Relaxed structures from a DFT study of Ge on Si's site next to a vacancy of C in SiC (P63mc)

They can include metastable forms and reference structures, such as a clean host or a free molecule. Learned potentials proposed many of the starting structures, and made any amorphous part.

A periodic cell (C199GeSi199, charge +2), relaxed in HSE06:
399
Lattice="15.3638 0 0 -7.6819 13.3055 0 0 0 20.1123" pbc="T T T"
C 3.075 -0.001 1.882
C 6.147 0.001 1.884
C 9.22 0.001 1.886
C 12.292 -0.001 1.886
C -1.534 2.663 1.887
C 1.541 2.662 1.883
C 4.612 2.662 1.882
C 7.684 2.662 1.885
C 10.754 2.663 1.886
C -3.075 5.326 1.884
C 0.003 5.326 1.883
C 3.074 5.323 1.883
C 6.146 5.323 1.884
C 9.218 5.324 1.884
C -4.609 7.984 1.885
C -1.537 7.986 1.882
C 1.539 7.986 1.882
C 4.61 7.984 1.885
C 7.682 7.984 1.885
C -6.145 10.644 1.885
C -3.072 10.645 1.884
C 0.001 10.646 1.884
C 3.074 10.646 1.885
C 6.146 10.644 1.885
C -7.68 13.303 1.884
Si 0.013 1.768 2.476
Si 3.083 1.77 2.503
Si 6.147 1.774 2.51
Si 9.215 1.773 2.509
Si 12.283 1.77 2.48
Si 1.542 4.439 2.504
Si 4.611 4.436 2.509
Si 7.681 4.436 2.51
Si 10.75 4.44 2.505
Si -1.535 4.45 2.476
Si -3.073 7.104 2.507
Si 0.002 7.107 2.503
Si 3.074 7.098 2.509
Si 6.146 7.097 2.511
Si 9.218 7.099 2.51
Si -4.607 9.759 2.51
Si -1.535 9.761 2.509
Si 1.537 9.76 2.51
Si 4.609 9.756 2.51
Si 7.683 9.756 2.51
Si -6.139 12.415 2.507
Si -3.069 12.418 2.509
Si 0 12.419 2.511
Si 3.07 12.416 2.509
Si 6.147 12.413 2.505
C 0.012 1.768 4.407
C 3.08 1.77 4.396
C 6.149 1.774 4.405
C 9.224 1.776 4.407
C 12.289 1.773 4.416
C -1.536 4.449 4.407
C 1.536 4.435 4.402
C 4.609 4.435 4.404
C 7.682 4.436 4.405
C 10.754 4.438 4.404
C -3.071 7.098 4.405
C 0 7.105 4.396
C 3.072 7.097 4.404
C 6.145 7.097 4.405
C 9.219 7.098 4.405
C -4.607 9.759 4.405
C -1.535 9.76 4.404
C 1.538 9.761 4.405
C 4.61 9.758 4.405
C 7.683 9.758 4.405
C -6.144 12.42 4.405
C -3.07 12.418 4.404
C 0.004 12.421 4.406
C 3.077 12.423 4.407
C 6.148 12.417 4.404
Si -1.527 2.667 4.779
Si 6.148 0 5.025
Si 9.219 0 5.026
Si 1.562 2.663 5.006
Si 4.615 2.662 5.022
Si 7.681 2.663 5.022
Si 10.744 2.673 5.016
Si 0.014 5.343 5.006
Si 3.077 5.325 5.023
Si 6.144 5.324 5.025
Si 9.211 5.328 5.023
Si 12.276 5.333 5.014
Si -4.611 7.987 5.022
Si -1.536 7.992 5.023
Si 1.539 7.988 5.022
Si 4.61 7.982 5.025
Si 7.68 7.983 5.025
Si -6.144 10.641 5.022
Si -3.071 10.646 5.025
Si 0.001 10.647 5.025
Si 3.074 10.643 5.022
Si 6.146 10.636 5.023
Si -4.602 13.302 5.023
Si 4.614 13.291 5.016
Si 7.684 13.288 5.014
C 0.006 0.01 6.905
C 6.149 0 6.912
C 9.224 0.003 6.914
C 12.295 0.022 6.906
C 1.558 2.618 6.881
C 4.608 2.657 6.91
C 7.687 2.659 6.911
C 10.775 2.655 6.906
C -3.062 5.323 6.905
C 3.065 5.318 6.911
C 6.143 5.321 6.912
C 9.218 5.323 6.912
C -0.027 5.363 6.881
C -4.606 7.985 6.911
C -1.541 7.995 6.91
C 1.532 7.985 6.91
C 4.607 7.982 6.912
C 7.681 7.983 6.912
C -6.143 10.646 6.911
C -3.071 10.645 6.912
C 0.002 10.648 6.912
C 6.146 10.644 6.912
C 3.073 10.65 6.911
C -4.602 13.296 6.91
Si 1.561 0.868 7.547
Si 4.614 0.883 7.544
Si 7.681 0.885 7.546
Ge -0.035 3.528 7.537
Si 3.078 3.551 7.547
Si 6.144 3.551 7.545
Si -1.541 6.24 7.547
Si 1.542 6.213 7.547
Si 4.607 6.208 7.544
Si 7.675 6.211 7.545
Si -3.074 8.879 7.545
Si -0.001 8.877 7.544
Si 3.074 8.868 7.545
Si 6.143 8.864 7.545
Si 9.214 8.868 7.546
Si -4.602 11.527 7.545
Si -1.535 11.532 7.544
Si 1.534 11.532 7.546
Si 13.837 0.757 7.602
Si 10.746 0.882 7.555
Si 9.204 3.56 7.552
Si 12.183 3.622 7.602
Si 10.736 6.221 7.551
Si 4.611 11.513 7.552
Si 7.683 11.509 7.551
C 1.537 0.884 9.432
C 4.609 0.886 9.433
C 7.681 0.887 9.434
C 10.752 0.886 9.437
C 13.826 0.889 9.441
C 3.065 3.545 9.432
C 6.143 3.548 9.433
C 9.218 3.548 9.435
C 12.291 3.546 9.441
C -1.539 6.212 9.432
C 1.529 6.204 9.432
C 4.605 6.207 9.433
C 7.68 6.208 9.434
C 10.753 6.209 9.435
C -3.074 8.871 9.434
C -0.001 8.871 9.433
C 3.071 8.868 9.433
C 6.143 8.87 9.434
C 9.216 8.869 9.434
C -4.61 11.53 9.434
C -1.537 11.531 9.434
C 1.536 11.531 9.434
C 4.608 11.531 9.435
C 7.681 11.531 9.435
C -0.02 3.537 9.486
Si 1.543 2.65 10.07
Si 4.608 2.658 10.059
Si 7.675 2.659 10.061
Si 10.737 2.651 10.072
Si 13.82 2.657 10.093
Si -3.072 5.342 10.07
Si -0.006 5.334 10.07
Si 3.07 5.321 10.06
Si 6.142 5.322 10.059
Si 9.213 5.324 10.064
Si -4.61 7.988 10.061
Si -1.537 7.992 10.061
Si 1.533 7.984 10.059
Si 4.607 7.981 10.059
Si 7.68 7.982 10.06
Si -6.142 10.641 10.061
Si -3.072 10.645 10.06
Si -0.002 10.645 10.059
Si 3.067 10.64 10.061
Si 6.144 10.639 10.064
Si -7.665 13.296 10.07
Si -4.602 13.301 10.061
Si -1.538 13.304 10.059
Si 1.527 13.3 10.063
Si 4.591 13.296 10.072
C 3.072 -0.001 11.942
C 6.144 0 11.942
C 9.217 -0.001 11.943
C 12.29 -0.001 11.945
C 15.362 0 11.944
C 1.534 2.659 11.946
C 4.606 2.661 11.941
C 7.68 2.661 11.942
C 10.753 2.661 11.945
C -0.004 5.321 11.946
C 3.07 5.321 11.941
C 6.143 5.322 11.942
C 9.216 5.322 11.943
C 12.29 5.321 11.944
C -1.538 7.983 11.942
C 1.535 7.982 11.941
C 4.607 7.982 11.942
C 7.68 7.983 11.942
C 10.753 7.983 11.942
C -3.074 10.644 11.942
C -0.001 10.644 11.942
C 3.072 10.643 11.942
C 6.144 10.643 11.943
C 9.217 10.644 11.942
C 13.818 2.656 11.955
Si 0 1.772 12.581
Si 3.074 1.772 12.576
Si 6.143 1.773 12.573
Si 9.212 1.772 12.576
Si 12.283 1.77 12.585
Si -1.539 4.437 12.581
Si 1.536 4.435 12.576
Si 4.608 4.435 12.573
Si 7.678 4.435 12.574
Si 10.75 4.437 12.577
Si -3.074 7.1 12.576
Si -0.001 7.099 12.576
Si 3.071 7.096 12.573
Si 6.144 7.095 12.573
Si 9.216 7.097 12.574
Si -4.609 9.757 12.574
Si -1.537 9.758 12.574
Si 1.534 9.756 12.573
Si 4.607 9.755 12.574
Si 7.681 9.755 12.574
Si -6.143 12.416 12.576
Si -3.073 12.417 12.574
Si -0.003 12.417 12.574
Si 3.068 12.414 12.576
Si 6.144 12.414 12.577
C -0.002 1.773 14.466
C 3.072 1.774 14.464
C 6.144 1.774 14.462
C 9.217 1.774 14.464
C 12.288 1.773 14.469
C -1.538 4.434 14.466
C 1.535 4.435 14.463
C 4.608 4.435 14.462
C 7.681 4.435 14.463
C 10.754 4.435 14.464
C -3.074 7.096 14.463
C -0.001 7.096 14.464
C 3.072 7.096 14.462
C 6.144 7.096 14.462
C 9.217 7.096 14.463
C -4.61 9.757 14.463
C -1.537 9.757 14.463
C 1.536 9.757 14.462
C 4.608 9.757 14.463
C 7.681 9.757 14.463
C -6.147 12.418 14.463
C -3.074 12.418 14.463
C -0.001 12.418 14.463
C 3.072 12.418 14.464
C 6.144 12.418 14.464
Si 3.073 -0.001 15.085
Si 6.145 0 15.085
Si 9.216 -0.001 15.085
Si 1.537 2.661 15.086
Si 4.609 2.661 15.085
Si 7.68 2.661 15.085
Si 10.751 2.661 15.088
Si 13.826 2.66 15.088
Si 0 5.323 15.086
Si 3.073 5.322 15.084
Si 6.144 5.322 15.084
Si 9.216 5.323 15.085
Si 12.289 5.323 15.086
Si -4.611 7.984 15.085
Si -1.537 7.984 15.085
Si 1.536 7.983 15.085
Si 4.608 7.982 15.084
Si 7.68 7.983 15.085
Si -6.146 10.643 15.085
Si -3.073 10.644 15.085
Si -0.001 10.644 15.085
Si 3.072 10.643 15.085
Si 6.144 10.643 15.085
Si 4.607 13.303 15.088
Si 7.681 13.304 15.086
C 0 0 16.971
C 3.073 0 16.97
C 6.145 0 16.97
C 9.218 0 16.97
C 12.29 -0.001 16.972
C -1.537 2.661 16.972
C 1.536 2.661 16.971
C 4.609 2.661 16.97
C 7.682 2.661 16.97
C 10.754 2.661 16.972
C -3.074 5.323 16.971
C 0 5.323 16.971
C 3.072 5.322 16.97
C 6.145 5.322 16.97
C 9.218 5.322 16.97
C -4.61 7.983 16.97
C -1.537 7.984 16.97
C 1.536 7.984 16.97
C 4.609 7.983 16.97
C 7.681 7.983 16.97
C -6.146 10.644 16.97
C -3.073 10.645 16.969
C 0 10.645 16.97
C 3.072 10.644 16.97
C 6.145 10.644 16.97
Si 1.537 0.886 17.596
Si 4.61 0.887 17.597
Si 7.681 0.887 17.597
Si 10.753 0.887 17.597
Si 13.827 0.886 17.596
Si 0.001 3.549 17.595
Si 3.074 3.549 17.596
Si 6.145 3.549 17.597
Si 9.217 3.549 17.597
Si 12.29 3.549 17.596
Si -1.537 6.211 17.596
Si 1.537 6.21 17.596
Si 4.609 6.21 17.597
Si 7.681 6.21 17.597
Si 10.753 6.21 17.596
Si -3.073 8.871 17.596
Si 0 8.871 17.597
Si 3.073 8.87 17.597
Si 6.145 8.87 17.597
Si 9.218 8.87 17.597
Si -4.609 11.531 17.596
Si -1.537 11.532 17.597
Si 1.536 11.531 17.597
Si 4.609 11.53 17.597
Si 7.682 11.53 17.596
C 1.537 0.887 19.489
C 4.61 0.887 19.489
C 7.683 0.888 19.49
C 10.755 0.887 19.491
C 13.828 0.887 19.491
C 0.001 3.549 19.49
C 3.074 3.549 19.489
C 6.147 3.549 19.49
C 9.218 3.549 19.491
C 12.291 3.549 19.491
C -1.536 6.21 19.489
C 1.538 6.211 19.489
C 4.61 6.21 19.49
C 7.682 6.21 19.49
C 10.754 6.21 19.49
C -3.073 8.871 19.489
C 0 8.871 19.489
C 3.074 8.871 19.49
C 6.146 8.87 19.49
C 9.218 8.871 19.49
C -4.609 11.531 19.489
C -1.536 11.532 19.49
C 1.537 11.532 19.49
C 4.61 11.531 19.491
C 7.682 11.531 19.49
Si 6.146 0 20.108
Si 9.217 0 20.108
Si -1.536 2.662 20.095
Si 1.54 2.661 20.101
Si 4.612 2.661 20.106
Si 7.681 2.661 20.108
Si 10.753 2.662 20.103
Si -3.074 5.326 20.101
Si 0.002 5.326 20.101
Si 3.075 5.324 20.106
Si 6.146 5.323 20.108
Si 9.217 5.324 20.107
Si -4.609 7.985 20.107
Si -1.537 7.987 20.105
Si 1.538 7.986 20.106
Si 4.609 7.984 20.108
Si 7.682 7.984 20.108
Si -6.144 10.644 20.107
Si -3.072 10.645 20.107
Si 0 10.645 20.108
Si 3.072 10.644 20.108
Si 6.146 10.643 20.107
Si -7.679 13.303 20.101
Si -4.607 13.304 20.105
Si 4.608 13.304 20.103

A periodic cell (C199GeSi199, charge +1, net moment 1 μB), relaxed in HSE06:
399
Lattice="15.3638 0 0 -7.6819 13.3055 0 0 0 20.1123" pbc="T T T"
Si 9.221 0.002 0
Si 12.295 0.006 0.003
Si 7.687 2.662 -0.001
Si 10.762 2.662 0.003
Si 9.222 5.324 -0.001
Si 7.685 7.985 -0.002
Si 3.076 10.648 -0.001
Si 6.149 10.647 -0.001
C 0.005 0.001 1.882
C 3.077 -0.001 1.881
C 6.15 0.002 1.884
C 9.224 0.003 1.888
C 12.299 0.012 1.899
C -1.522 2.669 1.884
C 1.55 2.666 1.877
C 4.62 2.665 1.879
C 7.691 2.663 1.887
C 10.769 2.663 1.899
C -3.07 5.327 1.882
C 0.011 5.332 1.877
C 3.081 5.327 1.881
C 6.152 5.325 1.884
C 9.224 5.324 1.887
C -4.605 7.985 1.887
C -1.535 7.988 1.881
C 1.545 7.991 1.879
C 4.614 7.988 1.884
C 7.686 7.986 1.886
C -6.142 10.647 1.887
C -3.071 10.646 1.884
C 0.003 10.648 1.884
C 6.15 10.649 1.887
C 3.079 10.652 1.887
Si 0.019 1.775 2.486
Si 3.089 1.773 2.499
Si 6.154 1.775 2.51
Si 9.226 1.775 2.516
Si 12.313 1.787 2.522
Si 1.547 4.442 2.502
Si 4.616 4.438 2.509
Si 7.687 4.437 2.513
Si 10.759 4.44 2.513
Si -1.526 4.451 2.486
Si -3.069 7.1 2.512
Si 0.007 7.111 2.499
Si 3.078 7.102 2.509
Si 6.15 7.099 2.512
Si 9.222 7.099 2.513
Si -4.606 9.759 2.513
Si -1.534 9.762 2.51
Si 1.541 9.765 2.51
Si 4.613 9.761 2.513
Si 7.686 9.759 2.513
Si -6.14 12.42 2.512
Si -3.068 12.419 2.51
Si 0.004 12.421 2.512
Si 3.078 12.425 2.516
Si 6.152 12.421 2.513
C 0.04 1.771 4.386
C 3.099 1.769 4.387
C 6.159 1.774 4.404
C 9.236 1.776 4.411
C 1.545 4.44 4.397
C 4.616 4.437 4.402
C 7.688 4.436 4.407
C 10.762 4.437 4.409
C -1.519 4.472 4.386
C -3.069 7.094 4.41
C 0.009 7.122 4.387
C 3.077 7.102 4.402
C 6.149 7.098 4.405
C 9.221 7.097 4.407
C -4.608 9.758 4.408
C -1.536 9.761 4.403
C 1.543 9.769 4.404
C 4.612 9.763 4.407
C 7.683 9.76 4.407
C -6.146 12.423 4.41
C -3.069 12.418 4.403
C 0.004 12.421 4.406
C 3.083 12.433 4.411
C 6.15 12.424 4.409
C 12.342 1.804 4.462
Si -1.441 2.716 4.943
Si 0 0.004 5.023
Si 3.08 -0.001 5.022
Si 6.148 0 5.025
Si 9.22 0.001 5.029
Si 12.304 0.004 5.033
Si 1.58 2.659 4.996
Si 4.624 2.662 5.02
Si 7.691 2.662 5.026
Si 10.764 2.67 5.033
Si -3.07 5.32 5.023
Si 3.082 5.328 5.02
Si 6.15 5.324 5.025
Si 9.22 5.324 5.027
Si 0.02 5.362 4.996
Si -4.608 7.983 5.026
Si -1.534 7.99 5.022
Si 1.545 7.996 5.021
Si 4.613 7.987 5.025
Si 7.683 7.984 5.026
Si -6.145 10.646 5.026
Si -3.072 10.645 5.026
Si 0.001 10.647 5.025
Si 6.148 10.645 5.027
Si 3.078 10.652 5.026
C 15.328 0.051 6.915
C 1.593 2.621 6.867
C 10.737 2.642 6.918
C 4.615 2.659 6.908
C 7.679 2.656 6.913
C 3.073 5.323 6.907
C 6.147 5.322 6.912
C 9.219 5.316 6.915
C 12.317 5.266 6.915
C -0.007 5.392 6.867
C -1.546 7.986 6.909
C 1.537 7.99 6.908
C 4.609 7.985 6.912
C 7.681 7.983 6.913
C 10.759 7.972 6.914
C -3.078 10.642 6.912
C -0.006 10.641 6.912
C 3.067 10.645 6.913
C 6.14 10.649 6.915
C 9.21 10.654 6.914
C -4.612 13.297 6.909
C -1.543 13.302 6.912
C 1.523 13.298 6.916
C 4.584 13.301 6.918
Ge -0.05 3.519 7.411
Si 1.543 0.878 7.539
Si 4.606 0.884 7.541
Si 7.671 0.882 7.545
Si 6.144 3.549 7.543
Si 3.083 3.552 7.538
Si -1.541 6.22 7.539
Si 1.545 6.217 7.538
Si 4.61 6.21 7.541
Si 7.68 6.21 7.544
Si 10.753 6.192 7.55
Si -3.076 8.872 7.543
Si -0.004 8.869 7.541
Si 3.073 8.869 7.543
Si 6.145 8.869 7.544
Si 9.214 8.868 7.545
Si -4.61 11.528 7.543
Si -1.542 11.529 7.542
Si 1.527 11.525 7.545
Si 7.666 11.539 7.55
Si 13.757 0.843 7.618
Si 10.727 0.871 7.555
Si 9.2 3.549 7.553
Si 12.217 3.509 7.618
Si 4.601 11.516 7.553
C 1.529 0.881 9.427
C 4.602 0.885 9.432
C 7.674 0.884 9.436
C 10.743 0.881 9.442
C -0.043 3.524 9.424
C 3.06 3.545 9.426
C 6.137 3.546 9.434
C 9.208 3.544 9.44
C -1.546 6.206 9.427
C 1.527 6.2 9.426
C 4.604 6.206 9.432
C 7.678 6.207 9.435
C 10.751 6.203 9.436
C -3.078 8.868 9.433
C -0.006 8.866 9.432
C 3.067 8.865 9.434
C 6.142 8.869 9.435
C 9.214 8.868 9.434
C -4.614 11.529 9.433
C -1.542 11.528 9.434
C 1.529 11.526 9.436
C 4.6 11.525 9.44
C 7.675 11.531 9.436
C 13.811 0.874 9.47
C 12.271 3.541 9.47
Si 1.523 2.653 10.041
Si -0.014 5.315 10.041
Si 10.729 2.648 10.079
Si 4.6 2.658 10.054
Si 7.669 2.657 10.061
Si 13.809 2.651 10.084
Si 3.066 5.319 10.053
Si 6.14 5.32 10.057
Si 9.211 5.32 10.062
Si 12.285 5.33 10.069
Si -1.542 7.983 10.056
Si 1.529 7.977 10.054
Si 4.604 7.98 10.057
Si 7.678 7.981 10.058
Si 10.751 7.983 10.057
Si -3.077 10.642 10.057
Si -0.008 10.64 10.057
Si 3.062 10.636 10.061
Si 6.14 10.64 10.062
Si 9.216 10.642 10.057
Si -4.612 13.302 10.056
Si -1.544 13.302 10.057
Si 1.522 13.297 10.063
Si 4.585 13.29 10.079
Si 7.685 13.297 10.069
C 1.525 2.66 11.93
C 4.602 2.66 11.938
C 7.675 2.658 11.944
C -0.007 5.314 11.93
C 3.067 5.319 11.937
C 6.141 5.32 11.941
C 9.214 5.32 11.944
C 12.287 5.32 11.947
C -1.541 7.98 11.94
C 1.531 7.978 11.938
C 4.605 7.981 11.941
C 7.678 7.981 11.942
C 10.75 7.98 11.941
C -3.078 10.642 11.941
C -0.005 10.641 11.942
C 3.067 10.64 11.944
C 6.141 10.642 11.944
C 9.213 10.643 11.941
C -4.615 13.304 11.94
C -1.543 13.303 11.942
C 1.529 13.301 11.946
C 7.678 13.303 11.947
C 10.745 2.656 11.954
C 13.818 2.656 11.955
C 4.599 13.3 11.954
Si -0.004 1.772 12.576
Si 3.066 1.773 12.566
Si 6.138 1.772 12.572
Si 9.207 1.769 12.58
Si 12.281 1.769 12.584
Si -1.541 4.434 12.576
Si 1.531 4.433 12.565
Si 4.604 4.434 12.569
Si 7.676 4.433 12.573
Si 10.748 4.434 12.577
Si -3.077 7.096 12.574
Si -0.004 7.091 12.566
Si 3.069 7.093 12.569
Si 6.142 7.094 12.572
Si 9.214 7.095 12.573
Si -4.613 9.755 12.571
Si -1.541 9.755 12.571
Si 1.53 9.753 12.572
Si 4.604 9.754 12.573
Si 7.678 9.755 12.573
Si -6.148 12.415 12.574
Si -3.078 12.416 12.571
Si -0.008 12.414 12.574
Si 3.063 12.412 12.58
Si 6.141 12.414 12.577
C -0.002 1.773 14.464
C 3.069 1.774 14.458
C 6.142 1.773 14.462
C 9.214 1.772 14.468
C 12.287 1.772 14.47
C -1.539 4.434 14.464
C 1.533 4.434 14.457
C 4.607 4.434 14.46
C 7.68 4.434 14.463
C 10.752 4.434 14.466
C -3.075 7.095 14.463
C -0.002 7.093 14.458
C 3.071 7.095 14.46
C 6.144 7.095 14.462
C 9.216 7.095 14.463
C -4.612 9.756 14.462
C -1.539 9.756 14.462
C 1.534 9.755 14.462
C 4.607 9.756 14.463
C 7.679 9.756 14.463
C -6.148 12.417 14.463
C -3.076 12.418 14.462
C -0.003 12.417 14.464
C 3.068 12.416 14.468
C 6.143 12.417 14.466
Si 3.071 0 15.082
Si 6.143 -0.001 15.084
Si 1.535 2.661 15.082
Si 4.606 2.661 15.082
Si 7.678 2.66 15.086
Si 10.751 2.66 15.089
Si 13.825 2.66 15.086
Si -0.001 5.321 15.082
Si 3.071 5.321 15.08
Si 6.143 5.322 15.083
Si 9.215 5.321 15.086
Si 12.289 5.322 15.086
Si -1.538 7.982 15.082
Si 1.534 7.982 15.082
Si 4.607 7.982 15.083
Si 7.68 7.982 15.085
Si 10.752 7.983 15.084
Si -3.075 10.643 15.083
Si -0.002 10.643 15.084
Si 3.07 10.642 15.086
Si 6.143 10.643 15.086
Si 9.216 10.643 15.084
Si 1.532 13.303 15.088
Si 4.606 13.303 15.089
Si 7.68 13.304 15.086
C 0 0 16.971
C 3.073 0.001 16.968
C 6.146 0 16.97
C 9.218 0 16.973
C 12.291 0 16.974
C -1.536 2.662 16.971
C 1.537 2.662 16.968
C 4.61 2.661 16.967
C 7.683 2.661 16.972
C 10.755 2.661 16.974
C -3.073 5.323 16.971
C 0.001 5.323 16.968
C 3.074 5.323 16.966
C 6.146 5.323 16.969
C 9.218 5.322 16.972
C -4.609 7.984 16.97
C -1.536 7.984 16.968
C 1.537 7.984 16.967
C 4.61 7.984 16.969
C 7.682 7.984 16.971
C -6.146 10.644 16.97
C -3.073 10.645 16.968
C 0 10.645 16.97
C 3.073 10.645 16.972
C 6.145 10.645 16.972
Si 1.538 0.888 17.595
Si 4.61 0.888 17.596
Si 7.682 0.887 17.6
Si 10.755 0.887 17.602
Si 13.828 0.887 17.598
Si 0.002 3.55 17.595
Si 3.075 3.55 17.594
Si 6.147 3.549 17.597
Si 9.219 3.548 17.601
Si 12.291 3.549 17.598
Si -1.535 6.211 17.595
Si 1.539 6.211 17.594
Si 4.61 6.21 17.596
Si 7.682 6.21 17.598
Si 10.755 6.21 17.598
Si -3.073 8.871 17.596
Si 0.001 8.871 17.596
Si 3.074 8.871 17.597
Si 6.146 8.871 17.598
Si 9.219 8.871 17.598
Si -4.609 11.532 17.596
Si -1.536 11.532 17.597
Si 1.537 11.532 17.6
Si 4.61 11.533 17.601
Si 7.683 11.531 17.598
C 1.54 0.889 19.488
C 4.612 0.889 19.488
C 7.685 0.889 19.492
C 10.758 0.889 19.496
C 13.831 0.89 19.492
C 9.224 3.549 19.496
C 0.005 3.551 19.488
C 3.079 3.551 19.486
C 6.151 3.55 19.489
C 12.295 3.55 19.492
C -1.533 6.212 19.488
C 1.542 6.213 19.486
C 4.614 6.212 19.488
C 7.686 6.211 19.491
C 10.757 6.212 19.49
C -3.071 8.872 19.488
C 0.002 8.873 19.488
C 3.077 8.875 19.489
C 6.149 8.873 19.491
C 9.221 8.872 19.491
C -4.607 11.532 19.488
C -1.535 11.533 19.489
C 1.539 11.534 19.492
C 4.612 11.537 19.496
C 7.685 11.532 19.49
Si 0.004 0 20.105
Si 3.076 0 20.106
Si 6.148 0.001 20.109
Si -1.531 2.665 20.103
Si 1.544 2.664 20.101
Si 4.616 2.663 20.105
Si -3.071 5.326 20.105
Si 0.006 5.328 20.101
Si 3.078 5.326 20.106
Si 6.15 5.324 20.109
Si -4.607 7.986 20.11
Si -1.535 7.987 20.106
Si 1.541 7.988 20.105
Si 4.613 7.986 20.109
Si -6.142 10.646 20.11
Si -3.071 10.646 20.109
Si 0.002 10.647 20.109
